Computed values

Ti4CoCu8Al3 in P4/mmm, 8 GPa | optB88-vdW | N(E) within ~0.4 eV of E_F 0.758 states/eV per atom | spin polarisation near the Fermi level -10.50 % | largest on-site spin moment 1.176 Bohr magnetons
Fe3Cu in P63/mmc | PBEsol | N(E) within ~0.4 eV of E_F 1.126 states/eV per atom | spin polarisation near the Fermi level 10.11 % | largest on-site spin moment 1.680 Bohr magnetons | magnetocrystalline anisotropy K per atom (K > 0 for an easy axis) -0.046 meV/atom | K_u -0.693 MJ/m³ | m_L (most magnetic element) 0.037 Bohr magnetons
Bi2SbSe4 in Imma | r2SCAN | N(E) within ~0.4 eV of E_F 0.338 states/eV per atom
Sc6Se5 in C2/m | HSE12s+SOC | N(E) within ~0.4 eV of E_F 0.498 states/eV per atom